## freestanding single-vacancy graphene (one C removed) with one F atom on it
HSE06-D3(BJ) on r2SCAN+rVV10 geometries results
remark: barely checked against measurements
energy relative to an adatom on the pristine sheet, at its deepest site: -3.09 eV

## one Ca atom on free-standing monolayer 1H-MoSe2 with one Se vacancy in the upper face
r2SCAN+rVV10 results
remark: this method missed its lab check
energy at the most stable site relative to an adatom on the pristine sheet: -2.63 eV
energy relative to an adatom on the pristine sheet at the transition state for passing through: 3.03 eV

## Pt single atom + V_Se(top) + V_Se(bottom), nearest pair, in free-standing 1T-HfSe$_{2}$ monolayer
HSE06+rVV10 on r2SCAN+rVV10 geometries results
remark: the same calculation in r2SCAN+rVV10 missed its lab check; may not be converged; the empty opening is metastable
energy relative to an adatom on the pristine sheet at the transition state for passing through: -1.82 eV

## one C atom on free-standing graphene with a single C vacancy
RPBE-D3(0) on r2SCAN+rVV10 geometries results
remark: barely checked against measurements
energy relative to an adatom on the pristine sheet, at its deepest site: -13.85 eV

## one Br atom on free-standing monolayer 1H-WS2 with one S vacancy in the upper face
r2SCAN+rVV10 results
remark: r2SCAN+rVV10 missed the one such barrier measured; bonds of the sheet break open
transition-state energy for passing through, relative to an adatom on the pristine sheet: 7.04 eV